Computed values

SnZn4AuCuLa2Ge (space group Amm2) was studied in r2SCAN meta-GGA, where its mean distance from Sn to its 5 nearest neighbours equals 2.752 Å.